{"formula": "elementary step *CH3CH2I → *CH2CH2I + *H on Rh(111) in the presence of 1.9 adsorbed MeCp per nm²", "case": "cell cross-section 1.57 nm^2", "xc": "RPBE//rev-vdW-DF2", "remark": "any barrier to entering the layer is left out; only an estimate, as no saddle converged; a reactant or product has no intact minimum; further bonds break past the saddle", "transition-state energy referenced to the vapor-phase reactant [eV]": 1.45}
{"formula": "the reaction CH3CH(CH3)OH* → CH3CH(CH3)O* + H* on Ru(0001) precovered with 1.9 (MeCp) per nm²", "case": "1.59 nm² cell", "xc": "rev-vdW-DF2", "remark": "this method missed its lab check on clean surfaces' barriers; any barrier to entering the layer is left out", "transition-state energy referenced to the vapor-phase reactant [eV]": -0.20}
{"formula": "CH3OH* → CH3O* + H* on Ir(111) with 2.5 Me-amd per nm²", "case": "1.61 nm² cell, Me-amd: N,N'-dimethylacetamidinate", "xc": "r2SCAN+rVV10//rev-vdW-DF2", "remark": "the same calculation in rev-vdW-DF2 missed its lab check on clean surfaces' barriers; any barrier to entering the layer is left out", "transition-state energy referenced to the vapor-phase reactant [eV]": -0.13}
{"formula": "dissociation of adsorbed (CH3)3CNH2 into adsorbed CH3C(CH2)(CH3)NH2 and H on CH2CHCH2-precovered Mo(110) (2.7 CH2CHCH2 per nm²)", "case": "cell cross-section 1.12 nm^2", "xc": "optB88-vdW//rev-vdW-DF2", "remark": "the same calculation in rev-vdW-DF2 missed its lab check on clean surfaces' barriers; any barrier to entering the layer is left out", "transition-state energy referenced to the vapor-phase reactant [eV]": -0.33}